DFT results

compound	symmetry	system	method	result
CoPt3Se8	R-3m	-	DFT (LDA)	density of states within about 0.4 eV of the Fermi level 0.416 states/eV per atom
BaFeCoP2	I-4m2	(100) surface, 3.7 Å film	DFT-HSE06	density of states within about 0.2 eV of the Fermi level 0.135 states/eV per atom; spin polarisation near the Fermi level 91.55 %; largest spin moment on one atom 2.938 μB